When RhCa2 (space group I4/mcm) is calculated with optB86b-vdW, the DOS within ~0.2 eV of EF is 0.587 states/eV per atom.
When a (10-10) film of MgPdGa (about 8 Å thick (on the ordered crystal's own axes)) is calculated with hybrid DFT (HSE06), the DOS within ~0.2 eV of EF is 0.300 states/eV per atom.
When an IrLaCa2(100) slab (space group Pnma) (7.5 Å film) is calculated with hybrid DFT (HSE06), the DOS within ~0.2 eV of EF is 0.688 states/eV per atom.
We ran DFT-PBEsol on an InPd(100) slab (space group C2/m) (12.2 Å film) and found that its DOS within ~0.2 eV of EF is 0.476 states/eV per atom.